Calculated properties

## rock-salt CoO (Fm-3m), -1.6% biaxial strain in the (110) plane
PET-OMat-S (machine-learned potential) results
remark: not the ground state
energy relative to the unstrained structure: 4.068 meV/atom
⟨σ$_{∥}$⟩ (tension positive): -4.232 GPa